Computed values

## AlCuSiTe4 (space group I-4, no. 82)
r2SCAN+rVV10 results
modulus of elasticity in shear: 25 GPa
Young's modulus: 63 GPa

## HfAl4Si2C6 (space group P-3m1)
HSE06 hybrid DFT results
calculated smallest valence-to-conduction band separation at the same k-point: 0.84 eV
calculated band gap including spin-orbit coupling: 0.13 eV

## Co3Si7 (space group Im-3m, no. 229), (111)-oriented surface, spin-restricted
r2SCAN meta-GGA results
E_vac − EF: 4.59 eV

## Al2Mn3Si3O12 (space group Ia-3d, no. 230), ion: Cu, by: interstitial, directions: 1
HSE06 (on a learned potential's structures, which DFT didn't relax again where its forces were small, with any size correction from that potential's own relaxations, and in HSE06's lattice) results
HSE06 migration barrier of interstitial Cu along the lowest-energy path: 1.04 eV

## TaAlCd2O6 (space group R-3, no. 148)
HSE06 hybrid DFT results
calculated smallest valence-to-conduction band separation at the same k-point: 3.96 eV

## Pd9Rh26Nb9 (space group Cm, no. 8)
r2SCAN meta-GGA results
bulk modulus B0: 251 GPa

## Ti8CN4 (space group P-4m2, no. 115)
r2SCAN meta-GGA results
volume per atom: 11.7 A^3/atom

## Hf4CN (space group P-3m1, no. 164)
r2SCAN meta-GGA results
heat of formation: -1.03 eV/atom

## TbCuAuAs2 (space group P3m1)
r2SCAN meta-GGA results
remark: 4f moments left out
net spin moment: 0.00 Bohr magnetons per atom

## BaAg4PbGe2S8 (space group C2)
r2SCAN meta-GGA results
heat of formation: -0.67 eV/atom

## MnLi31O8Cl16 (space group P4mm, no. 99)
r2SCAN meta-GGA results
volume per atom: 13.3 A^3/atom

## Hf10CuC8S4 (space group P2/m)
r2SCAN meta-GGA results
bulk modulus B0: 159 GPa